{"compound": "GaN6Sc4Y", "space_group": "Pmmm", "method": "DFT (r2SCAN)", "E_f [eV/atom]": -1.74}
{"compound": "GaNaTe2", "space_group": "I4/mcm", "method": "DFT (r2SCAN)", "E_f [eV/atom]": -0.72}
{"compound": "AlC2TaTi2", "space_group": "P3m1", "method": "r2SCAN+rVV10", "remark": "doubtful: it includes the strain energy of another functional's geometry", "E_f [eV/atom]": -0.87}
{"compound": "KLuSe2", "space_group": "P-3m1", "method": "rev-vdW-DF2", "E_f [eV/atom]": -1.73}
{"compound": "Ti2CoAl8", "space_group": "P4/mmm", "method": "MACE-MPA-0 (machine-learned potential)", "E_f [eV/atom]": -0.43}
{"compound": "BaLu2Se4", "space_group": "Fd-3m", "method": "DFT (r2SCAN)", "E_f [eV/atom]": -2.08}
{"compound": "HSeTeY", "space_group": "Pm", "method": "DFT (r2SCAN)", "remark": "doubtful: it includes the strain energy of another functional's geometry", "E_f [eV/atom]": -1.15}
{"compound": "AsGaIn4P4", "space_group": "Imm2", "method": "DFT (r2SCAN)", "E_f [eV/atom]": -0.38}
{"compound": "C3Ta2V", "space_group": "P4/mmm", "method": "OFR2", "remark": "doubtful: it includes the strain energy of another functional's geometry", "E_f [eV/atom]": -0.63}
{"compound": "Ni6Ge2Si", "space_group": "P-6", "method": "hybrid DFT (HSE06)", "remark": "doubtful: it relaxed to a cell whose proportions differ from the given one's by over 8%", "E_f [eV/atom]": -0.42}
{"compound": "Hf2InTi", "space_group": "P4/mmm", "method": "DFT (LDA)", "E_f [eV/atom]": -0.14}
{"compound": "GeHfO7SiSn", "space_group": "P1", "method": "DFT (PBEsol)", "E_f [eV/atom]": -2.41}
{"compound": "GaSiSnSr2", "space_group": "Pm", "method": "PET-MAD-S 1.6 (machine-learned potential)", "E_f [eV/atom]": -0.57}
{"compound": "MnCo2Al3", "space_group": "Cmmm", "method": "MS1", "remark": "not the ground state; doubtful: it includes the strain energy of another functional's geometry", "E_f [eV/atom]": -0.46}
{"compound": "WRh3", "space_group": "Pm-3m", "method": "DFT (r2SCAN)", "E_f [eV/atom]": -0.23}
{"compound": "Cs2LuS4Y", "space_group": "P-3m1", "method": "DFT (r2SCAN)", "E_f [eV/atom]": -2.14}